Simulation summary

Within HSE, C2H5AgN2O5 (P21) is found to have a calculated E_g (direct) of 4.53 eV and a calculated band gap with SOC of 4.11 eV. Within HSE, radium carbonate (Pnma) is found to have a calculated E_g (direct) of 6.23 eV, a calculated band gap with SOC of 6.23 eV and a calculated minimum vertical band gap in the presence of SOC of 6.23 eV. Within HSE, NpP₂O₇ (Pa3̄) is found to have a calculated E_g (direct) of 3.86 eV. Within HSE, Tl4Nb2S11 (P-1) is found to have a calculated E_g (direct) of 1.89 eV, a calculated band gap with SOC of 1.80 eV and a calculated minimum vertical band gap in the presence of SOC of 1.86 eV. C₂₂H₂₆N₄O₂S₂ (P1̄) was studied in HSE, where its calculated E_g (direct) equals 3.65 eV and its calculated band gap with SOC equals 3.65 eV. AgFe3(SO4)2(OH)6 (R-3m) was studied in r2SCAN+U, where its calculated E_g (direct) equals 2.31 eV. KAuH2 (Pnma) was studied in HSE, where its calculated E_g (direct) equals 3.43 eV, its calculated band gap with SOC equals 2.92 eV and its calculated minimum vertical band gap in the presence of SOC equals 3.27 eV. Within r2SCAN+U, NiMn3Cr2(PO4)6 (P1) is found to have a calculated E_g (direct) of 0.82 eV. Ra₃As₂S₈ (P3̄m1) was studied in HSE, where its calculated E_g (direct) equals 2.33 eV, its calculated band gap with SOC equals 2.34 eV and its calculated minimum vertical band gap in the presence of SOC equals 2.34 eV. Within HSE, Rb2ScPuSe4 (P2/m) is found to have a calculated E_g (direct) of 1.74 eV. C4H8Cl2NpO3 (C2/c) was studied in HSE, where its calculated E_g (direct) equals 3.04 eV. Gd(SO4)F (Pnma) was studied in HSE, where its calculated E_g (direct) equals 7.98 eV. LaMgGeBr (R3̄m) was studied in HSE, where its calculated E_g (direct) equals 1.55 eV and its calculated band gap with SOC equals 1.24 eV. C₄₂H₃₀N₂O₂ (P1̄) was studied in r2SCAN+rVV10, where its calculated E_g (direct) equals 2.08 eV. NaHg₂O₂I (P6₂22) was studied in HSE, where its calculated E_g (direct) equals 2.74 eV, its calculated band gap with SOC equals 2.32 eV and its calculated minimum vertical band gap in the presence of SOC equals 2.63 eV. BaBiPuO₆ (P3̄1c) was studied in HSE, where its calculated E_g (direct) equals 2.89 eV. Cs2CdV2O6Cl2 (Cm) was studied in GW (G0W0 from r2SCAN), where its calculated E_g (direct) equals 5.65 eV, its VBM quasiparticle weight Z equals 0.76, its Z(CBM) equals 0.74, its calculated band gap with SOC equals 5.61 eV and its calculated minimum vertical band gap in the presence of SOC equals 5.64 eV. weberite-type Gd₃NbO₇ (Cmcm) was studied in HSE, where its calculated E_g (direct) equals 4.55 eV. Cs₂La₁₀Co₂I₁₇ (C2/m) was studied in HSE, where its calculated E_g (direct) equals 0.50 eV and its calculated band gap with SOC equals 0.39 eV. Within HSE, Li₅Cr₂N₅ (P1̄) is found to have a calculated E_g (direct) of 0.91 eV. CaAg₂F₄ (Cmmm) was studied in HSE, where its calculated E_g (direct) equals 2.88 eV and its calculated band gap with SOC equals 2.83 eV. Within HSE, Ga2Te2S (Cc) is found to have a calculated E_g (direct) of 1.74 eV, a calculated band gap with SOC of 1.60 eV and a calculated minimum vertical band gap in the presence of SOC of 1.61 eV. C₂₁H₁₂ClN₃O (P1̄) was studied in HSE, where its calculated E_g (direct) equals 3.10 eV and its calculated band gap with SOC equals 3.06 eV. Within HSE, AgVOF₄ (P2₁/c) is found to have a calculated E_g (direct) of 3.29 eV and a calculated band gap with SOC of 3.22 eV. Cd₂Sn₃O₈ (C2/m) was studied in HSE, where its calculated E_g (direct) equals 2.91 eV, its calculated band gap with SOC equals 2.91 eV and its calculated minimum vertical band gap in the presence of SOC equals 2.91 eV. Within r2SCAN+U, NaPuCl₆ (Fm3̄m) is found to have a calculated E_g (direct) of 1.32 eV and a calculated band gap with SOC of 1.22 eV. Within HSE, MgPdTeO6 (P-31c) is found to have a calculated E_g (direct) of 3.47 eV, a calculated band gap with SOC of 3.45 eV and a calculated minimum vertical band gap in the presence of SOC of 3.48 eV. Sn2VCl6 (P21/c) was studied in r2SCAN+U+rVV10, where its calculated E_g (direct) equals 2.25 eV and its calculated band gap with SOC equals 2.16 eV. Within HSE, CaRh₂O₆ (P3̄1m) is found to have a calculated E_g (direct) of 1.15 eV. C15H15MnN4O5 (P-1) was studied in HSE, where its calculated E_g (direct) equals 4.70 eV and its calculated band gap with SOC equals 4.67 eV. Rb₂NaCaCl₅ (Cmcm) was studied in HSE, where its calculated E_g (direct) equals 6.15 eV and its calculated band gap with SOC equals 6.14 eV. RbTl₂SnBr₅ (Cmcm) was studied in r2SCAN+rVV10, where its calculated E_g (direct) equals 2.38 eV and its calculated band gap with SOC equals 2.13 eV.